DFT results

Within r2SCAN, hydrogen interstitial (H_i) in a-In-Ga-Zn-O with In:Ga:Zn = 1:2:1 (realization no. 8 of the 171-atom cell, electron chemical potential at the CBM, atomic reference ½H2) (remark: a learned potential made the glass; not checked against measurements; includes a lasting rearrangement of the glass) is found to have a formation energy of a hydroxyl with two nearby trapped electrons at the most stable site in charge state -1 of -0.52 eV.

The etch reaction Co(s) + 2 HCl(g) + 2 CO(g) → CoCl2(CO)2(g) + H2(g) of Co bulk (P63/mmc) was studied in r2SCAN+rVV10 (remark: another spin state is close in energy), where its overall ΔE per removed atom equals -1.05 eV.

Within PBEsol ΔSCF on r2SCAN+rVV10 geometries, a C atom (in CH3; bonded to 3 H, and to Si of the surface) of reacted AlMe3 (split into C2H6Al (on Ge and Si) and CH3 (on Si)) on bare Si0.5Ge0.5(100), with buckled dimers (p(2×2)) (coverage 0.82 per nm²) (remark: not checked against measurements; one random arrangement of the alloy; other products may be lower) is found to have a C 1s core-level shift (CLS) referenced to C coordinated by 3 H and Al in the free AlMe3 molecule of -0.71 eV.

the gas-phase dissociative ionization e⁻ + RuCp(SiH3)(CO)2 → RuCp(SiH3)(CO)⁺ + CO + 2 e⁻ was studied in ωB97M-V//ωB97X-D3(BJ) (remark: not checked against measurements), where its 0 K thermochemical threshold energy equals 8.99 eV.

Within HSE06, As on N's site in β-Si3N4 (P63/m) (on the N site with 3 Si neighbours at a mean 1.74 Å, net spin 1 μB at charge -1 and 0 μB at charge -2, in a metastable form at charge -2) (remark: one charge is never the lowest (negative U); from an extrapolated curve; such barriers missed their lab check, and real ones can be far lower) is found to have a classical hole trapping barrier from configuration-coordinate potential energy curves, defect charge -2 before capture of 2.50 eV.

Within r2SCAN + defect scattering theory, antimony replacing aluminum in Al3Sc (scandium trialuminide) (Pm-3m, #221) (remark: not checked against measurements) is found to have a residual resistivity increase per at.% of defects, dilute limit of 2.85 μΩ cm per at.%.

H2 adsorbed on amorphous HfO2 with 6.7 OH per nm², carrying the product of O-H* + RuCp2 → O-Ru(C5H5)* + CpH (1.19 nm² cell) was studied in r2SCAN+rVV10 (remark: one patch of a glass that a learned potential made; the reference surface relaxed to a lower form), where its change in surface dipole moment per simulation cell upon adsorption (positive when its positive end faces outward) equals 0.17 e Å and its zero-point vibrational energy correction to E_ads equals 0.15 eV.

a-InGaZnO (In:Ga:Zn = 5:1:6) with one O atom replaced by N (oxygen position formerly bound to zinc at 1.94, 1.97 and 2.03 Å and indium at 2.10 Å, Fermi level at the bottom of the conduction band, relative to half a molecule each of N2 and O2) was studied in r2SCAN (remark: a learned potential made the glass; not checked against measurements, and a related check on crystals missed; one site in one model), where its ΔE_f (charge +1) equals 5.17 eV.

orthorhombic dimolybdenum carbide (after r2SCAN structural relaxation, unit cell with a < c < b) was studied in r2SCAN+SOC, where its G/A (ballistic) across (111) equals 0.704 ×10¹⁵ S/m².

An O atom (bonded to 3 Ga; 3.45 Å from the defect) at interstitial H (charge +1; as a hydroxyl; nearest metals Ga at 2.4 Å, Ga at 2.5 Å, In at 2.6 Å, In at 2.9 Å and In at 3.1 Å) in amorphous oxide of In and Ga in the atomic ratio 1:2 was studied in LAK on r2SCAN geometries (remark: such values missed their lab check; a learned potential made the glass), where its ¹⁷O quadrupole coupling constant (C_Q) equals 4.23 MHz.

Within rev-vdW-DF2, the bond scission of adsorbed CCCCC that gives CCC* and C2* on the Si-terminated (111) surface of CoSi2 (remark: not checked against measurements; the surface itself rearranges) is found to have a Δ_rE for separately adsorbed species of 0.82 eV.

Within HSE06, a-InGaZnO (In:Ga:Zn = 10:1:1) with one O atom replaced by F (at an O site originally bonded to In at 2.08 Å, Zn at 2.09 Å, In at 2.11 Å, In at 2.52 Å, Fermi level at the conduction band minimum, against ½F2 and ½O2) (remark: a learned potential made the glass; not checked against measurements; one site in one model; may include the glass's own relaxation) is found to have a ΔE_f (charge +1) of -1.62 eV.

Within LDA, polar orthorhombic Hf0.5Zr0.5O2 (space group 29) with cation-site Y at 6.25% and compensating O vacancies on 1.56% of the O sublattice ((001) film with ε_xx = ε_yy = -3% in the film plane, one quasirandom Hf15Zr15Y2O63 supercell, monodomain, index 1 for the long axis, index 3 for the polarization direction relative to fluorite) (remark: not checked against measurements; functionals disagree widely) is found to have a piezoelectric constant e33 of -0.79 C m⁻².

cyclic C(CH2CH3)CH2CH2CH2CH adsorbed on the Ru(10-11) surface was studied in optB88-vdW//rev-vdW-DF2 (remark: the same calculation in rev-vdW-DF2 missed its lab check), where its ΔE_ads (negative for stable adsorption) equals -1.69 eV and its ΔE_f [CH4(g)/H2(g) reference] equals 4.18 eV.

Within r2SCAN+rVV10, atomic O adsorbed on bare α-Al2O3(1-102) (at an adsorbate coverage of 0.82 per square nanometre) is found to have a minimum O-Al distance between adsorbate O and surface Al of 1.77 Å and a shortest adsorbate O–surface O bond length of 1.51 Å.

Heusler Pd2ZrAl (DFT-r2SCAN optimised crystal structure) was studied in HSE06 + Boltzmann transport with a constant mean free path (remark: not checked against measurements; the lattice has imaginary phonons at 295 K in one or more functionals), where its [ρ(B) − ρ(0)]/ρ(0) (orbital, B ⊥ J, mean of three axes, Bλ = 100 T nm) equals 1.5 %, its [ρ(B) − ρ(0)]/ρ(0) (orbital, B ⊥ J, mean of three axes, Bλ = 1000 T nm) equals 43 %, its orbital Δρ_∥/ρ_0 averaged over three axes at Bℓ = 100 T·nm equals 1.0 % and its orbital Δρ_∥/ρ_0 averaged over three axes at Bℓ = 1000 T·nm equals 15 %.

Within RPBE-D3//r2SCAN+rVV10, Zr(NMe2)4 adsorbed on Ge(100)-(2×1), with one H on each dimer atom (coverage 0.78 per nm², intact) (remark: not checked against measurements) is found to have a binding energy to the surface (negative if bound) of -0.65 eV.

Within HSE06-D3(BJ)//r2SCAN+rVV10, the etch step (*Si)SiF3 + H2O(g) → *SiH + SiF3(OH)(g) (H2O breaking the last Si-Si back bond; once the site has reacted with 2 HF) on Si(111) whose top-layer Si atoms each carry one H (in-plane supercell area: 1.15 nm2) (remark: not checked against measurements) is found to have a ΔE_ads before reaction (negative if bound) of -0.19 eV, a ΔE (separated reactants → separated products) of -1.22 eV, an energy change from the separated reactants to the products as adsorbed, desorption not included of -1.63 eV and a product desorption energy of 0.40 eV.

Within rev-vdW-DF2, CHCHCH(a) → C2H2(a) + CH(a), RhAl(110), Al/Rh termination (remark: this method missed its lab check; the saddle has no imaginary mode on a rigid slab; the barrier may be too low, as DFT didn't follow the whole path) is found to have a reaction barrier measured from the adsorbed reactant of 1.21 eV.

An In atom (with a share of the trapped electrons; neighbours O at 2.18, 2.24, 2.40, 2.44 and 2.44 Å; nearest metal Ga at 2.64 Å; 4.46 Å from the defect) at interstitial H (charge -1; as a hydroxyl; nearest metals Ga at 2.4 Å, Zn at 2.6 Å, Ga at 2.6 Å, In at 2.7 Å and In at 2.9 Å) in amorphous InGaZnO4 generated with a cooling rate of 3 K/ps was studied in LAK on r2SCAN geometries (remark: such values missed their lab check, which had only other elements; a learned potential made the glass; metals trap two of the electrons, and in HSE06 such forms are almost never as stable as charge +1; includes a lasting rearrangement of the glass), where its C_Q (e²qQ/h) of ¹¹⁵In equals -399 MHz and its quadrupolar asymmetry parameter η_Q equals 0.17.

Within r2SCAN, a-InGaZnO (In:Ga:Zn = 4:2:3) with one O atom replaced by F (original local environment of the O site: 1 Ga at 1.82 Å, 2 Zn at 1.97 and 2.02 Å, 1 In at 2.26 Å) (remark: a learned potential made the glass; not checked against measurements; one site in one model) is found to have an O vacancy filling energy relative to ½F2 (q = 0 empty, q = +1 filled, E_F at the CBM, negative if exothermic) of -4.78 eV and an O vacancy filling energy relative to ½F2 (q = +2 empty, q = +1 filled, E_F at the CBM, negative if exothermic) of -3.90 eV.

The etch step NF3(g) → F (on 3 Ag) + NF2 (near the surface, with no covalent bond to it) (NF3 breaking its N-F bond) on bare silver (111) facet (in-plane supercell area: 1.15 nm2) was studied in r2SCAN+rVV10 (remark: a structure isn't fully relaxed), where its ZPE(TS) − ZPE(adsorbed state) equals -0.05 eV and its difference in zero-point vibrational energy between the transition state and the separated reactants equals -0.05 eV.

interstitial H near the interface of Al2O3 on As-terminated In0.5Ga0.5As(001) (in In0.5Ga0.5As at a distance of 1.6 Å from its lower As-terminated (001) interface with Al2O3 (no. 2), 1-fold As-coordinated at q = +1, 1-fold at q = -1) was studied in HSE06 (remark: one site in one model; a metastable level; not converged with the cell's size; this method missed its lab check; includes rebonding), where its E_T,vert(-1→0) − E_V(In0.5Ga0.5As) equals 0.15 eV, its Franck-Condon relaxation energy in charge state 0 after the vertical transition from -1 equals 0.38 eV and its configuration-coordinate difference ΔQ between the 0 and -1 charge states equals 6.2 amu^½ Å.

Within PBEsol ΔSCF on r2SCAN+rVV10 geometries, an O atom (in O2; bonded to O, and to Ir of the surface) of reacted O3 (split into O2 (on Ir) and O (on Ir)) on Ir(111), with a quarter layer of O in fcc hollows (2×2) (coverage 0.98 per nm²) (remark: not checked against measurements; other products may be lower) is found to have a core-level O 1s binding-energy shift (relative to O bonded to 2 O in gaseous O3, after adding the adsorbate-free surface's work function) of -10.63 eV.